First-principles data

Compound; Symmetry; Functional; Remark; Result
Ge3SnTe4; R-3m; PBEsol; -; lowest optical phonon at the zone centre (negative if imaginary) -60.84 cm⁻¹
triclinic BeZnSi2SbP3; P1; r2SCAN; doubtful; mean electron mass 0.36 m_e